Compound & Symmetry & Theory & Valence spin splitting [meV] & Valence spin splitting coefficient α [eV Å] & Conduction spin splitting [meV] & Conduction spin splitting coefficient α [eV Å] \\
\hline
LiN2HO6 & C2/c, monoclinic & r2SCAN + SOC & 0.00 & 0.00 & 0.00 & 0.00 \\
SrGeSe3 & P21/c, monoclinic & r2SCAN + SOC & 0.00 & 0.00 & 0.00 & 0.00 \\